DFT results

Compound, Space group, Theory, Result
MoCoP, P-62m, r²SCAN, Co quadrupolar coupling constant CQ (absolute value) 10.3 MHz; maximum cobalt nuclear quadrupole resonance (NQR) frequency 2.19 MHz
Ba2MnTaO6, C2/c, r2SCAN+U, size of the spin moment per manganese atom with spin-orbit interaction included 3.40 μ_B
Ti2Cu2Zn, Cmmm, r²SCAN, elastic constant C11 234 GPa; elastic constant C12 94.7 GPa; elastic constant C13 97.4 GPa; elastic constant C22 254 GPa; elastic constant C23 72.3 GPa; elastic constant C33 190 GPa
Nb2O3F3, R-3m, r²SCAN, spectral width of the indefinite-permittivity range 0.27 eV; average interband contribution to Im(ε) in the 800–2500 nm range 0.03